DFT results

At the the Bethe-Salpeter equation (on r2SCAN's bands) level, indium oxychloride (InOCl) [Pmmn] shows a lowest singlet exciton binding energy from the Bethe–Salpeter equation of 0.462 eV, a splitting between the lowest singlet and the lowest bright exciton of 0.000 meV, a total oscillator strength density of the lowest-lying bright exciton of 0.23 per nm³, a lowest bright exciton oscillator strength for optimally polarised light of 0.7 per nm³ and a singlet–triplet energy gap ΔE_ST of 75.9 meV.
At the r2SCAN+U level, MnNiLi3O5 [C2] shows a formation energy per atom of -1.9 eV atom⁻¹.
According to a learned potential, in random cells that it relaxed and DFT didn't, La6InGa [P4/mmm] (pair: Ga In) has a MLFF-predicted energy of ordering for MLFF-relaxed structures not relaxed in DFT of 0.0 meV atom⁻¹.
According to r2SCAN+D4, aluminum oxyhydroxide (AlO(OH)) [Pmn2_1] has a mass density of 3.56 g cm⁻³ and an energy above the lowest-energy combination of other phases of 24 meV atom⁻¹. In the lab, it shows a density of 3.533 g/cm³ (δ).
According to r2SCAN, of the electrons alone, at long wavelengths, MgS [F-43m] has a double refraction of 0.000 and a refractive index of 1.940. Experimentally, MgS (Fm-3m) has a refractive index of 2.268 (at 589 nm, 298 K).
According to DFT-PBEsol, ZnZr7 [C2] has a formation energy per atom of 0.0 eV atom⁻¹.
According to DFT-r2SCAN, CaMg4Rh6Sb6 [Im-3m] has a mass density of 7.25 g cm⁻³, an energy of cohesion of 3.83 eV atom⁻¹ and a DOS at the Fermi level of 0.366 per eV per atom.
At the DFT-r2SCAN level, Rh2TaSc [Fm-3m] shows a net magnetization of 0.0 μB per atom.
According to HSE06+D3, LiGe2P3 [Imm2] has a formation energy per atom of -0.2 eV atom⁻¹.
According to r2SCAN+rVV10, SiPCl [R3m] has a mass density of 2.32 g cm⁻³, an energy above the lowest-energy combination of other phases of 18 meV atom⁻¹ and an energy of cohesion of 3.93 eV atom⁻¹.
According to DFT-r2SCAN, Li8GeO6 [P6_3cm] (remark: without LO-TO splitting) has an ω_max(Γ) of 783 cm⁻¹.
According to full matrix elements in PBEsol, on HSE06's bands, RbBiS2 [R-3m] has a hole mobility μ_h (full matrix elements) of 5 cm²/(V s).